r2SCAN run on ZrPd5As (P4/mmm) finished: unit-cell edge length a = 4.029 Å, cell length c = 7.053 Å
r²SCAN+D3(BJ) run on Sr3Bi2S4Te2 (R-3m), Cs_Sr (site 2 of 2), 1 in 9 finished: unit-cell edge length a = 4.281 Å, cell length c = 61.80 Å, average distance from the impurity site to the 6 nearest atoms = 3.295 Å, relative change in volume per atom = 1.015 %